Computed values

[DFT-r2SCAN] cobalt(II) hydroxide (space group P2₁2₁2₁): maximum local moment m_max = 2.40 μ_B, magnetization = 0.00 T, energy by which FM order is favored over the best competing order = -40 meV per magnetic atom
[r2SCAN+D4] (P₃N₃Br₆)(Br₂) (space group P1): total magnetic moment per atom = 0.0 Bohr magnetons per atom